a-InGaO (In:Ga = 1:5), In atom (neighbours O at 2.07, 2.12, 2.13, 2.15 and 2.19 Å; nearest metal Ga at 3.05 Å; 4.55 Å from the defect) at an O vacancy (charge +1; the missing O was bonded to 3 Ga; nearest metals Ga at 1.9 Å, Ga at 2.0 Å, Ga at 2.4 Å, Ga at 2.9 Å and In at 3.7 Å) | DFT (r2SCAN) (remark: not checked against measurements; a learned potential made the glass; this method's Ga and In couplings were 30 to 70% too small in two measured radicals; the isotropic part lacks core polarization; this form is never the stable one in HSE06) | isotropic hyperfine constant A_iso of ¹¹⁵In: 54.6 MHz | principal ¹¹⁵In hyperfine coupling constant of least magnitude: 52.8 MHz | ¹¹⁵In hyperfine coupling tensor principal component (intermediate in magnitude): 53.0 MHz | ¹¹⁵In hyperfine coupling tensor principal component (largest in magnitude): 58.1 MHz
In-Ga-Zn oxide (amorphous, 2:3:1 metal atomic ratio), In atom (neighbours O at 2.07, 2.12, 2.15, 2.16 and 2.44 Å; H at 2.07 Å; nearest metal Zn at 3.00 Å; 2.07 Å from the defect) at an O vacancy with one H 2.3 Å away (charge 0; as H on metal; the missing O was bonded to 2 In and 1 Ga; the metals nearest to the vacant site are Ga at 1.7 Å, In at 1.8 Å, In at 2.5 Å, Ga at 2.9 Å and Zn at 3.1 Å) | DFT (r2SCAN) (remark: not checked against measurements; a learned potential made the glass; this method's Ga and In couplings were 30 to 70% too small in two measured radicals; the isotropic part lacks core polarization; this form is never the stable one in HSE06) | isotropic hyperfine constant A_iso of ¹¹⁵In: 311 MHz | principal ¹¹⁵In hyperfine coupling constant of least magnitude: 285 MHz | ¹¹⁵In hyperfine coupling tensor principal component (intermediate in magnitude): 287 MHz | ¹¹⁵In hyperfine coupling tensor principal component (largest in magnitude): 360 MHz
amorphous In2O3 (a-In2O3), In atom (neighbours O at 2.11, 2.14, 2.14, 2.19 and 2.35 Å; nearest metal In at 3.09 Å; 2.5 Å from the defect) at an O vacancy holding one H (charge 0; as H on metal; the missing O was bonded to 4 In; nearest metals In at 2.4 Å, In at 2.5 Å, In at 2.5 Å, In at 2.5 Å and In at 2.6 Å) | LAK on r2SCAN geometries (remark: not checked against measurements; a learned potential made the glass; it may ionize in a larger cell; the isotropic part lacks core polarization; this form is never the stable one in HSE06) | isotropic hyperfine constant A_iso of ¹¹⁵In: 436 MHz | principal ¹¹⁵In hyperfine coupling constant of least magnitude: 403 MHz | ¹¹⁵In hyperfine coupling tensor principal component (intermediate in magnitude): 406 MHz | ¹¹⁵In hyperfine coupling tensor principal component (largest in magnitude): 499 MHz
In-Ga-Zn oxide (amorphous, 3:1:1 metal atomic ratio), In atom (neighbours O at 2.07, 2.07, 2.11, 2.16 and 2.23 Å; nearest metal In at 3.21 Å; 4.39 Å from the defect) at an O vacancy with one H 2.4 Å away (charge 0; as H on metal; the missing O was bonded to 3 In and 1 Ga; the metals nearest to the vacant site are Ga at 1.6 Å, In at 2.3 Å, In at 2.5 Å, In at 3.6 Å and Ga at 3.8 Å) | HSE06 on r2SCAN geometries (remark: not checked against measurements; a learned potential made the glass; it may ionize in a larger cell; this method's Ga and In couplings were 30 to 70% too small in two measured radicals; the isotropic part lacks core polarization; this form is never the stable one in HSE06) | isotropic hyperfine constant A_iso of ¹¹⁵In: 131 MHz | principal ¹¹⁵In hyperfine coupling constant of least magnitude: 128 MHz | ¹¹⁵In hyperfine coupling tensor principal component (intermediate in magnitude): 129 MHz | ¹¹⁵In hyperfine coupling tensor principal component (largest in magnitude): 135 MHz
In-Ga-Zn oxide (amorphous, 1:3:6 metal atomic ratio), In atom (neighbours O at 2.10, 2.11, 2.13, 2.21 and 2.29 Å; nearest metal Zn at 3.19 Å; 4.59 Å from the defect) at an O vacancy holding one H (charge 0; as H on metal; the missing O was bonded to 1 Ga and 3 Zn; nearest metals Zn at 1.5 Å, Zn at 1.9 Å, Zn at 2.3 Å, Ga at 2.5 Å and In at 3.6 Å) | LAK on r2SCAN geometries (remark: not checked against measurements; a learned potential made the glass; it may ionize in a larger cell; the isotropic part lacks core polarization; this form is never the stable one in HSE06) | isotropic hyperfine constant A_iso of ¹¹⁵In: 160 MHz | principal ¹¹⁵In hyperfine coupling constant of least magnitude: 155 MHz | ¹¹⁵In hyperfine coupling tensor principal component (intermediate in magnitude): 155 MHz | ¹¹⁵In hyperfine coupling tensor principal component (largest in magnitude): 170 MHz
a-InZnO (In:Zn = 5:1), In atom (neighbours O at 2.13, 2.16, 2.21, 2.22, 2.25 and 2.29 Å; nearest metal Zn at 3.09 Å; 4.9 Å from the defect) at an O vacancy with one H 2.3 Å away (charge 0; as H on metal; the missing O was bonded to 3 In; the metals nearest to the vacant site are In at 1.9 Å, In at 2.1 Å, In at 2.2 Å, In at 2.9 Å and In at 3.3 Å) | DFT (r2SCAN) (remark: not checked against measurements; a learned potential made the glass; it may ionize in a larger cell; this method's Ga and In couplings were 30 to 70% too small in two measured radicals; the isotropic part lacks core polarization; this form is never the stable one in HSE06) | isotropic hyperfine constant A_iso of ¹¹⁵In: 94.7 MHz | principal ¹¹⁵In hyperfine coupling constant of least magnitude: 92.2 MHz | ¹¹⁵In hyperfine coupling tensor principal component (intermediate in magnitude): 92.5 MHz | ¹¹⁵In hyperfine coupling tensor principal component (largest in magnitude): 99.5 MHz
amorphous InGaZnO4 (a-InGaZnO4), In atom (neighbours O at 2.08, 2.12, 2.15 and 2.16 Å; nearest metal Zn at 3.12 Å; 2.91 Å from the defect) with the most spin in its sphere at an O vacancy holding one H (charge 0; as H on metal; the missing O was bonded to 3 In; nearest metals In at 2.0 Å, In at 2.2 Å, In at 2.3 Å, Zn at 3.1 Å and In at 3.1 Å) | HSE06 on r2SCAN geometries (remark: not checked against measurements; a learned potential made the glass; the structure isn't a minimum in HSE06; it may ionize in a larger cell; this method's Ga and In couplings were 30 to 70% too small in two measured radicals; the isotropic part lacks core polarization; this form is never the stable one in HSE06) | isotropic hyperfine constant A_iso of ¹¹⁵In: 2536 MHz | principal ¹¹⁵In hyperfine coupling constant of least magnitude: 2463 MHz | ¹¹⁵In hyperfine coupling tensor principal component (intermediate in magnitude): 2467 MHz | ¹¹⁵In hyperfine coupling tensor principal component (largest in magnitude): 2678 MHz
In-Ga-Zn oxide (amorphous, 4:2:3 metal atomic ratio), In atom (neighbours O at 2.09, 2.10 and 2.13 Å; nearest metal Ga at 3.29 Å; 1.86 Å from the defect) with the most spin in its sphere at an O vacancy holding one H (charge 0; as H on metal; the missing O was bonded to 3 In and 1 Zn; nearest metals In at 1.9 Å, In at 2.4 Å, Zn at 2.5 Å, In at 2.6 Å and Zn at 3.6 Å) | HSE06 on r2SCAN geometries (remark: not checked against measurements; a learned potential made the glass; it may ionize in a larger cell; this method's Ga and In couplings were 30 to 70% too small in two measured radicals; the isotropic part lacks core polarization; this form is never the stable one in HSE06) | isotropic hyperfine constant A_iso of ¹¹⁵In: 6876 MHz | principal ¹¹⁵In hyperfine coupling constant of least magnitude: 6779 MHz | ¹¹⁵In hyperfine coupling tensor principal component (intermediate in magnitude): 6782 MHz | ¹¹⁵In hyperfine coupling tensor principal component (largest in magnitude): 7067 MHz